Computed values

low-density amorphous InGaZnO4 (5.53 g/cm³), O atom (bonded to 1 In, 1 Ga and 1 Zn at 1.84 to 2.07 Å), quenched structure 2, no defects by HSE06 on r²SCAN geometries (remark: such values missed their lab check; a learned potential made the glass) -> NQCC C_Q for ¹⁷O 4.47 MHz